Calculated properties

We ran r2SCAN+rVV10 on the 189Os Mössbauer spectrum of Ag3OsBr6Cl2 (C2/m) and found that its isomer shift against a source of ¹⁸⁹Ir (Os) is 0.77 mm/s.
We ran DFT-HSE06 on AgNi2TeO6 (P1) and found that its theoretical band gap is 1.3 eV.
We ran DFT-r2SCAN on BaIr$_{6}$Ga$_{12}$ (R$\bar{3}$m, No. 166) and found that its mean Bader basin volume (Ba) is 26.7 Å³, its mean Bader basin volume (Ir) is 22.2 Å³ and its mean Bader basin volume (Ga) is 14.0 Å³.
When Sr$_{2}$NiCuGe$_{4}$ (Amm2, No. 38) is calculated with DFT-r2SCAN, the unscreened plasma energy of free electrons is 4.30 eV, the least unscreened plasma energy over polarisations is 3.25 eV, the lowest plasmon is 13.75 eV, the sunlight absorbed by an opaque piece is 45 %, the daylight through a 10 nm film is 38 % and the width of hyperbolic range is 0.00 eV.
When Zn$_{5}$SeS$_{4}$ (I$\bar{4}$m2, No. 119) is calculated with r2SCAN shifted to the HSE06 gap, the refractive index at long wavelengths is 2.32, the electronic permittivity is 5.40, the refractive index at 589 nm is 2.43, the birefringence at long wavelengths is 0.001, the birefringence at 589 nm is 0.000 and the Abbe number is 17.
When HgNiCoF$_{6}$ (P$\bar{3}$1c, No. 163) is calculated with r2SCAN+U, the magnetisation is 0.099 T.
We ran DFT-r2SCAN on ScCo$_{6}$Si$_{6}$ (P6/mmm, No. 191) and found that its quadrupole coupling size (Co) is 31.0 MHz and its highest NQR line (Co) is 6.58 MHz.
We ran DFT-r2SCAN on Mg$_{2}$B$_{25}$ (P$\bar{4}$n2, No. 118) and found that its mean Bader basin volume (Mg) is 4.7 Å³ and its mean Bader basin volume (B) is 7.9 Å³.